{"formula": "IrCoFeV", "sg": "#47", "xc": "DFT (r2SCAN)", "d ln M/d ln V": 1.73, "bulk modulus (K) [GPa]": 206}